{"compound": "coincidence interface of Al3Sc(111) with Ti-terminated TiN(111)", "system": "1:4 surface unit cells, twist angle 0°, in-plane strain in TiN of -3.4% and -3.4%", "method": "RPBE", "remark": "not checked against measurements; an idealized interface; the partner is strained, as a thick film wouldn't be; its electronic or magnetic state is unsure", "work of separation for cleavage within the Al3Sc, with its interfacial layer left attached [J/m^2]": 2.29}
{"compound": "gas-phase dissociation ZrCl2(OtBu)⁺ → ZrCl(OtBu)⁺ + Cl", "method": "ωB97M-V//ωB97X-D3(BJ)", "remark": "not checked against measurements", "E_diss at 0 K [eV]": 4.69}
{"compound": "4H-SiC", "system": "Ir_Si, hexagonal Si site, spin moment 2 μB in charge state -1 and 3 μB in charge state -2", "method": "r2SCAN meta-GGA", "configuration-coordinate difference ΔQ between the q = -1 and q = -2 equilibrium geometries [amu^½ Å]": 0.55, "maximum ionic displacement between the -1 and -2 charge states [Å]": 0.06}
{"compound": "CH2CH* decomposition to CH2C* + H* on the Si termination of C49-TiSi2(021) in the a < c < b cell setting", "method": "optB88-vdW//rev-vdW-DF2", "remark": "not checked against measurements", "reaction energy with each species adsorbed separately [eV]": 0.27}